Simulation summary

With r2SCAN+rVV10, we obtain for Tl2Pb2Te3 (I213) a net spin moment of 0.00 μB per atom. With PBE, we obtain for BaPdTe (P63mc) a net spin moment of 0.00 μB per atom. Calculations on KMn2O4 (#2) with r2SCAN+U yield a net spin moment of 0.00 μB per atom. With r2SCAN, we obtain for Cr3MnB2 (Fdd2) a net spin moment of 0.23 μB per atom.